r2SCAN predicts that an O atom (bonded to 2 Ga and 1 Zn; 3.84 Å from the defect) at an O vacancy holding one H (charge +1; as H on metal; the missing O was bonded to 1 In, 1 Ga and 1 Zn; nearest metals Zn at 1.8 Å, Ga at 2.2 Å, In at 2.2 Å, Ga at 3.2 Å and Zn at 3.7 Å) in amorphous InGaZnO4 with a low mass density of 4.75 g cm⁻³ (remark: not checked against measurements; a learned potential made the glass; without the cell's charged background, about 0.2 eV higher per unit of positive charge; with the core hole its sign may differ) has an O 1s BE shift (initial state only) vs. mean O BE of the defect-free film of 0.33 eV and a defect-induced initial-state shift in the O 1s binding energy of the same atom of 0.09 eV.